Relaxed structures from a DFT study of interstitial F at the Ga core of the 90° Shockley partial in GaAs (F-43m)

They can include metastable forms and reference structures, such as a clean host or a free molecule. Learned potentials proposed many of the starting structures, and made any amorphous part.

The defect in the dipole's cell (As288FGa288, charge -1), relaxed in r2SCAN:
577
Lattice="19.6274 -19.6999 0.0151 21.968 19.6999 -0.0305 0 0 16.0337" pbc="T T T"
As 20.432 -16.827 0.012
Ga 22.725 -15.998 0.012
As 15.682 -13.534 0.011
As 22.624 -13.539 0.008
Ga 18.003 -12.709 0.012
As 10.98 -10.253 0.023
As 17.97 -10.25 0.008
Ga 20.289 -9.432 0.006
As 20.322 -6.973 0.005
As 27.2 -6.986 -0.001
Ga 29.504 -6.2 0.018
Ga 22.638 -6.15 0.001
Ga 8.602 -6.04 0.023
As 22.761 -3.689 -0.001
As 29.561 -3.741 0.011
As 8.659 -3.589 0.025
Ga 3.82 -2.869 0.017
Ga 18.169 -2.868 -0.002
As 18.523 -0.421 -0.007
Ga 1.11 0.413 0.024
As 35.445 2.827 0.004
As 21.136 2.87 -0.008
Ga 23.464 3.709 -0.008
Ga 37.759 3.71 -0.011
Ga 16.614 3.754 -0.01
As 30.6 6.106 0.031
As 16.712 6.19 0.002
As 23.58 6.164 -0.004
Ga 19.002 6.993 -0.005
Ga 25.909 6.981 0.001
Ga 32.938 6.962 0
As 12.132 9.411 -0.014
As 19.024 9.44 0.001
As 25.95 9.442 -0.001
Ga 14.428 10.204 0.024
Ga 21.32 10.267 -0.007
Ga 28.276 10.276 0.011
As 21.282 12.722 -0.009
As 28.263 12.74 -0.003
Ga 16.687 13.463 -0.01
Ga 23.586 13.546 -0.011
As 23.478 16 -0.02
Ga 18.85 16.798 -0.02
As 3.448 -0.416 0.08
Ga 7.883 0.407 0.061
Ga 30.584 3.622 0.085
As 14.403 12.644 0.067
Ga 31.871 -3.015 0.215
Ga 13.797 0.486 0.258
As 32.428 -0.626 0.723
Ga 11.595 0.7 1.318
As 34.721 -0.616 1.743
As 12.253 -3.664 1.934
As 28.789 -0.472 1.947
Ga 24.319 0.428 1.93
As 10.948 2.997 1.914
Ga 13.224 3.807 1.938
Ga 8.702 7.015 1.945
As 16.983 -16.818 2.013
Ga 19.289 -15.986 2.017
As 19.172 -13.534 2.013
As 26.043 -13.501 1.991
Ga 14.474 -12.745 2.017
Ga 21.478 -12.714 2.011
As 14.468 -10.267 2.011
As 21.44 -10.259 2.007
As 28.304 -10.253 1.988
Ga 30.615 -9.509 2
Ga 9.81 -9.391 2.03
Ga 16.801 -9.431 2.015
Ga 23.74 -9.431 2.007
As 30.605 -7.08 2.007
As 16.837 -6.964 2.017
As 23.768 -6.978 2.004
As 9.815 -6.91 2.014
Ga 26.072 -6.171 2
Ga 12.171 -6.108 1.976
Ga 19.172 -6.149 2.01
As 5.04 -3.664 2.026
As 19.3 -3.689 2.011
As 26.165 -3.714 1.996
Ga 35.105 -3.035 2.008
Ga 21.635 -2.857 1.998
Ga 28.468 -2.93 2.012
Ga 7.382 -2.806 2.013
Ga 14.644 -2.831 1.975
As 21.967 -0.408 1.98
Ga 17.467 0.406 2.019
Ga 39.274 0.43 1.973
As 4.237 2.87 2.002
As 17.704 2.867 1.992
As 24.632 2.874 1.985
Ga 34.155 3.576 2.009
Ga 20.005 3.694 1.998
Ga 27.003 3.672 1.996
Ga 6.49 3.758 1.963
As 27.084 6.14 1.999
As 34.101 6.074 1.996
As 13.274 6.232 1.995
As 20.124 6.152 2
Ga 29.432 6.945 2.041
Ga 15.572 6.985 2.005
Ga 22.43 6.987 2
As 15.58 9.422 2.024
As 22.471 9.446 2
As 29.458 9.428 2.015
Ga 17.869 10.24 2.006
Ga 24.786 10.275 2.001
As 17.832 12.688 2.006
As 24.764 12.734 1.996
Ga 20.117 13.523 1.996
Ga 27.084 13.577 1.997
As 20.006 15.977 1.984
Ga 22.288 16.815 1.981
As 21.958 19.272 1.987
Ga 32.889 -6.303 2.114
As 15.188 -0.424 2.058
Ga 4.651 0.419 2.069
As 31.707 2.773 2.138
As 32.854 -3.871 2.238
As 7.025 -0.347 2.206
Ga 31.032 0.4 2.452
As 11.736 -0.363 3.62
Ga 11.181 -2.76 3.927
As 38.075 -0.431 3.915
Ga 27.643 0.408 3.902
Ga 35.693 0.415 3.881
As 14.274 2.862 3.946
Ga 9.843 3.826 3.942
As 20.44 -16.825 4.02
Ga 22.733 -15.996 4.023
As 15.678 -13.546 4.016
As 22.619 -13.545 4.015
Ga 18.002 -12.719 4.015
Ga 24.91 -12.72 4.01
As 10.982 -10.265 4.027
As 17.973 -10.261 4.012
As 24.864 -10.273 4.008
Ga 27.159 -9.475 3.998
Ga 13.312 -9.404 4.017
Ga 20.291 -9.44 4.011
As 20.327 -6.982 4.007
As 27.157 -7.041 4.004
As 13.336 -6.929 4.003
Ga 29.466 -6.333 4.01
Ga 22.638 -6.152 4.005
Ga 15.686 -6.11 4.026
Ga 8.679 -6.001 4.027
As 29.46 -3.917 3.999
As 36.236 -3.768 4.031
As 22.759 -3.696 3.999
As 15.784 -3.649 4.025
As 8.692 -3.495 4.028
Ga 3.794 -2.879 4.015
Ga 18.155 -2.853 4.018
Ga 25.071 -2.873 3.996
As 3.442 -0.424 4.021
As 25.344 -0.42 3.97
Ga 1.128 0.419 3.997
Ga 14.039 0.383 4.035
Ga 20.858 0.419 4.017
As 28.146 2.831 4.023
As 21.147 2.871 3.998
As 35.416 2.857 3.997
As 7.568 2.999 3.993
Ga 16.569 3.674 3.992
Ga 23.478 3.703 3.993
Ga 37.756 3.698 3.979
As 16.676 6.133 4.007
As 23.592 6.165 3.999
As 9.839 6.253 3.95
Ga 32.94 6.946 4.01
Ga 12.139 7.012 3.996
Ga 18.974 6.957 4.002
Ga 25.922 6.99 4.001
As 12.128 9.442 4.007
As 19.009 9.411 4.005
As 25.968 9.459 4.001
Ga 14.437 10.193 4.036
Ga 21.305 10.249 4.004
Ga 28.3 10.306 4.01
As 21.272 12.705 4
As 28.307 12.788 4
Ga 16.687 13.481 4.018
Ga 23.574 13.532 3.996
As 23.46 15.986 3.988
Ga 18.852 16.817 3.981
As 18.511 -0.406 4.062
Ga 30.567 3.614 4.132
As 30.595 6.098 4.073
As 14.421 12.623 4.078
Ga 31.669 -3.042 4.242
Ga 8.07 0.606 4.287
As 31.154 -0.638 4.769
Ga 10.31 0.591 5.329
As 28.851 -0.619 5.761
As 34.776 -0.48 5.928
Ga 39.251 0.417 5.93
As 10.934 2.922 5.906
As 16.961 -16.828 6.017
Ga 19.274 -15.999 6.022
As 19.162 -13.544 6.022
As 26.042 -13.503 6.028
Ga 14.513 -12.71 6.024
Ga 21.471 -12.724 6.021
As 21.432 -10.268 6.017
As 28.305 -10.251 6.005
As 14.492 -10.248 6.014
Ga 30.609 -9.484 6.028
Ga 9.82 -9.391 6.031
Ga 16.821 -9.428 6.017
Ga 23.732 -9.442 6.01
As 30.602 -7.053 6.038
As 16.86 -6.971 6.012
As 23.755 -6.992 6.011
As 9.83 -6.902 6.032
Ga 19.19 -6.152 6.012
Ga 26.058 -6.2 6.009
Ga 12.179 -6.054 6.012
As 26.127 -3.753 6.008
As 5 -3.7 6.018
As 19.321 -3.696 6.005
As 12.232 -3.566 6.013
Ga 28.425 -3.024 5.984
Ga 21.652 -2.863 6.007
Ga 35.079 -2.944 6.018
Ga 7.31 -2.815 6.011
Ga 14.647 -2.787 6.05
As 21.983 -0.416 6.011
Ga 24.3 0.44 5.994
As 4.232 2.875 6.017
As 17.688 2.862 6.005
As 24.616 2.885 6.005
Ga 13.226 3.707 5.961
Ga 20.004 3.684 6
Ga 26.972 3.701 6
Ga 34.234 3.69 6.039
Ga 6.497 3.754 6.022
As 20.118 6.145 6.006
As 13.253 6.159 5.988
As 27.075 6.162 6.013
As 34.155 6.151 6.012
Ga 8.704 7.011 5.971
Ga 15.551 6.953 6.013
Ga 22.429 6.975 6.003
Ga 29.419 6.977 6.049
As 15.572 9.398 6.037
As 22.467 9.433 6.006
As 29.457 9.452 6.023
Ga 17.865 10.218 6.01
Ga 24.782 10.258 6.005
As 17.838 12.665 6.01
As 24.751 12.716 6
Ga 20.116 13.527 6.002
Ga 27.069 13.547 5.998
As 20.007 15.986 5.99
Ga 22.291 16.824 5.99
As 21.975 19.283 5.967
Ga 32.897 -6.291 6.092
As 6.751 -0.403 6.097
Ga 4.472 0.41 6.058
Ga 17.314 0.414 6.063
As 32.866 -3.856 6.172
As 14.921 -0.334 6.19
As 31.907 2.825 6.152
Ga 32.55 0.443 6.459
As 10.2 -0.388 7.644
Ga 10.823 -2.777 7.916
As 25.506 -0.418 7.934
Ga 27.896 0.421 7.896
Ga 35.93 0.39 7.884
Ga 9.873 3.765 7.929
As 20.431 -16.828 8.029
Ga 22.724 -15.998 8.03
As 15.684 -13.54 8.029
As 22.623 -13.54 8.026
Ga 18.005 -12.713 8.03
Ga 24.905 -12.678 8.018
As 10.983 -10.252 8.04
As 17.974 -10.255 8.026
As 24.877 -10.233 8.017
Ga 13.318 -9.417 8.017
Ga 20.292 -9.434 8.023
Ga 27.18 -9.431 8.007
As 20.328 -6.976 8.021
As 27.199 -6.984 8.017
As 13.359 -6.945 7.994
Ga 22.642 -6.15 8.018
Ga 29.504 -6.2 8.034
Ga 8.6 -6.112 8.037
Ga 15.708 -6.14 8.017
As 36.228 -3.796 8.005
As 8.506 -3.657 8.037
As 15.835 -3.686 8.009
As 22.768 -3.69 8.014
As 29.561 -3.741 8.028
Ga 3.813 -2.867 8.034
Ga 18.192 -2.87 8.013
Ga 25.084 -2.86 8.007
As 18.531 -0.424 8.008
As 38.225 -0.438 7.967
Ga 1.107 0.413 8.041
Ga 20.85 0.421 7.995
As 35.445 2.825 8.021
As 7.628 2.877 8.002
As 21.138 2.871 8.008
As 28.184 2.86 7.981
As 14.351 2.997 8.002
Ga 16.634 3.744 8.011
Ga 23.467 3.709 8.007
Ga 37.76 3.705 8.006
As 30.602 6.108 8.048
As 9.838 6.203 7.963
As 16.706 6.182 8.019
As 23.579 6.163 8.013
Ga 12.136 6.977 7.99
Ga 18.999 6.987 8.012
Ga 25.909 6.979 8.018
Ga 32.94 6.961 8.017
As 12.131 9.41 8.002
As 19.021 9.435 8.018
As 25.947 9.439 8.015
Ga 14.427 10.202 8.041
Ga 21.317 10.263 8.01
Ga 28.274 10.265 8.028
As 21.28 12.719 8.008
As 28.249 12.728 8.013
Ga 16.687 13.462 8.007
Ga 23.584 13.543 8.006
As 23.474 15.998 7.997
Ga 18.851 16.797 7.998
As 3.448 -0.416 8.098
Ga 7.908 0.392 8.079
Ga 30.585 3.623 8.101
As 14.403 12.643 8.084
Ga 31.871 -3.015 8.232
Ga 13.88 0.611 8.28
As 32.428 -0.626 8.741
Ga 11.642 0.6 9.339
As 34.721 -0.616 9.76
As 12.249 -3.567 9.864
Ga 24.326 0.429 9.945
As 10.968 2.93 9.917
As 16.983 -16.82 10.031
Ga 19.289 -15.987 10.035
As 19.172 -13.536 10.031
As 26.044 -13.505 10.005
Ga 14.476 -12.749 10.032
Ga 21.478 -12.715 10.028
As 14.472 -10.271 10.023
As 21.44 -10.26 10.025
As 28.304 -10.255 10.005
Ga 30.614 -9.51 10.017
Ga 9.821 -9.384 10.049
Ga 16.806 -9.435 10.03
Ga 23.741 -9.431 10.024
As 30.604 -7.081 10.023
As 16.845 -6.968 10.034
As 23.769 -6.978 10.022
As 9.832 -6.895 10.036
Ga 19.179 -6.152 10.026
Ga 26.071 -6.169 10.018
Ga 12.185 -6.049 9.964
As 5.027 -3.668 10.047
As 19.314 -3.692 10.027
As 26.166 -3.712 10.014
Ga 35.105 -3.036 10.024
Ga 21.646 -2.857 10.013
Ga 28.469 -2.93 10.029
Ga 14.698 -2.816 10
As 28.788 -0.472 9.964
As 21.976 -0.408 9.994
Ga 17.5 0.408 10.041
Ga 39.273 0.428 9.99
As 4.239 2.87 10.019
As 17.713 2.867 10.015
As 24.635 2.876 10.001
Ga 34.155 3.576 10.026
Ga 20.014 3.696 10.016
Ga 27.006 3.674 10.013
Ga 6.494 3.753 9.98
Ga 13.211 3.818 9.985
As 27.088 6.142 10.016
As 34.102 6.074 10.013
As 13.267 6.238 10.015
As 20.125 6.153 10.017
Ga 8.702 7.012 9.962
Ga 15.571 6.981 10.025
Ga 22.432 6.988 10.018
As 15.579 9.418 10.041
As 22.471 9.446 10.017
As 29.464 9.435 10.033
Ga 17.868 10.239 10.023
Ga 24.786 10.273 10.018
As 17.831 12.687 10.023
As 24.763 12.734 10.014
Ga 20.116 13.522 10.014
Ga 27.083 13.571 10.022
As 20.007 15.976 10.002
Ga 22.289 16.814 10.001
As 21.957 19.271 10.004
Ga 32.889 -6.304 10.131
Ga 7.351 -2.793 10.09
As 15.211 -0.401 10.063
Ga 4.652 0.42 10.086
Ga 29.436 6.949 10.058
As 7.034 -0.338 10.227
As 31.707 2.774 10.155
As 32.854 -3.872 10.255
Ga 31.032 0.4 10.469
As 11.757 -0.364 11.672
Ga 11.188 -2.762 11.919
As 38.075 -0.431 11.933
Ga 27.643 0.408 11.919
Ga 35.693 0.415 11.897
Ga 9.858 3.805 11.944
As 20.44 -16.826 12.036
Ga 22.733 -15.996 12.04
As 15.678 -13.546 12.033
As 22.619 -13.544 12.032
Ga 18.002 -12.719 12.033
Ga 24.91 -12.72 12.024
As 10.983 -10.26 12.046
As 17.973 -10.261 12.031
As 24.864 -10.272 12.024
Ga 27.159 -9.474 12.013
Ga 13.312 -9.396 12.017
Ga 20.291 -9.439 12.028
As 20.327 -6.982 12.027
As 27.157 -7.04 12.021
As 13.335 -6.917 11.993
Ga 29.466 -6.333 12.027
Ga 22.638 -6.151 12.023
Ga 15.687 -6.103 12.034
Ga 8.682 -5.996 12.05
As 29.46 -3.917 12.017
As 36.236 -3.768 12.048
As 22.759 -3.695 12.019
Ga 3.798 -2.879 12.047
Ga 18.161 -2.852 12.025
Ga 25.071 -2.872 12.014
As 3.442 -0.424 12.036
As 25.344 -0.418 11.988
Ga 1.128 0.419 12.013
Ga 20.874 0.42 12.031
As 28.146 2.832 12.04
As 14.281 2.872 11.971
As 21.154 2.873 12.016
As 35.416 2.857 12.014
As 7.573 3.001 12.01
Ga 16.576 3.679 12.016
Ga 23.482 3.705 12.009
Ga 37.756 3.698 11.996
As 16.678 6.137 12.026
As 9.843 6.238 11.958
As 23.595 6.167 12.015
Ga 32.941 6.949 12.026
Ga 12.136 7.014 12.02
Ga 18.976 6.96 12.021
Ga 25.924 6.992 12.018
As 12.127 9.443 12.025
As 19.01 9.413 12.022
As 25.97 9.461 12.018
Ga 21.307 10.251 12.021
Ga 28.302 10.308 12.029
As 21.273 12.707 12.017
As 28.31 12.79 12.02
Ga 16.687 13.481 12.035
Ga 23.576 13.533 12.016
As 23.463 15.987 12.008
Ga 18.852 16.817 11.998
As 15.79 -3.641 12.051
As 8.699 -3.491 12.057
As 18.535 -0.407 12.079
Ga 14.067 0.393 12.056
Ga 30.567 3.615 12.149
As 30.595 6.1 12.091
Ga 14.437 10.193 12.053
As 14.421 12.623 12.094
Ga 31.669 -3.042 12.259
Ga 8.079 0.609 12.316
As 31.153 -0.638 12.786
Ga 10.312 0.608 13.373
As 28.85 -0.619 13.778
As 34.776 -0.48 13.945
Ga 39.252 0.418 13.947
As 10.945 2.939 13.923
As 16.96 -16.827 14.034
Ga 19.274 -15.998 14.039
As 19.162 -13.542 14.04
As 26.042 -13.498 14.042
Ga 14.511 -12.703 14.037
Ga 21.471 -12.723 14.038
As 21.431 -10.267 14.035
As 28.306 -10.252 14.017
As 14.487 -10.239 14.024
Ga 30.609 -9.484 14.046
Ga 16.817 -9.422 14.032
Ga 23.732 -9.441 14.027
As 16.852 -6.965 14.027
As 23.754 -6.991 14.029
Ga 26.057 -6.2 14.027
Ga 12.171 -6.087 14.01
Ga 19.183 -6.148 14.03
As 26.126 -3.753 14.026
As 5.022 -3.692 14.04
As 19.311 -3.693 14.025
As 12.256 -3.63 13.952
Ga 28.424 -3.024 14.001
Ga 21.645 -2.862 14.025
Ga 35.079 -2.944 14.035
As 21.983 -0.415 14.032
Ga 24.299 0.44 14.013
As 4.232 2.876 14.032
As 17.698 2.874 14.026
As 24.616 2.885 14.023
Ga 13.246 3.706 14.005
Ga 20.009 3.691 14.017
Ga 26.971 3.701 14.018
Ga 6.496 3.761 14.036
As 13.257 6.159 14.006
As 20.123 6.15 14.023
As 27.075 6.162 14.03
As 34.155 6.153 14.029
Ga 8.706 7.009 13.978
Ga 15.551 6.958 14.033
Ga 22.432 6.979 14.019
As 22.47 9.437 14.023
As 29.455 9.451 14.041
Ga 17.867 10.22 14.027
Ga 24.785 10.262 14.022
As 17.839 12.667 14.026
As 24.756 12.72 14.018
Ga 20.117 13.529 14.019
Ga 27.074 13.556 14.022
As 20.007 15.987 14.007
Ga 22.291 16.824 14.009
As 21.975 19.284 13.984
Ga 9.814 -9.387 14.051
As 30.602 -7.052 14.055
As 9.819 -6.904 14.057
Ga 32.898 -6.291 14.108
Ga 7.351 -2.822 14.092
Ga 14.617 -2.759 14.075
As 6.746 -0.409 14.11
Ga 4.474 0.411 14.072
Ga 17.331 0.429 14.067
Ga 34.234 3.692 14.055
Ga 29.418 6.977 14.067
As 15.573 9.401 14.053
As 32.866 -3.856 14.189
As 14.967 -0.314 14.188
As 31.907 2.825 14.169
Ga 32.549 0.444 14.476
As 10.16 -0.346 15.676
Ga 11.196 -2.604 15.942
Ga 27.894 0.42 15.914
Ga 35.93 0.391 15.901
Ga 9.863 3.783 15.938
Ga 24.905 -12.677 16.034
As 24.877 -10.233 16.033
Ga 13.316 -9.416 16.032
Ga 27.181 -9.434 16.022
As 13.349 -6.951 16.012
Ga 15.696 -6.132 16.032
As 36.228 -3.795 16.022
As 15.814 -3.68 16.024
Ga 25.079 -2.861 16.025
F 12.949 -1.59 16.007
As 25.503 -0.419 15.953
As 38.225 -0.437 15.984
Ga 20.84 0.42 16.015
As 7.62 2.89 16.017
As 14.365 2.937 16.016
As 28.182 2.859 15.999
As 9.836 6.217 15.975
Ga 12.14 6.977 16.007
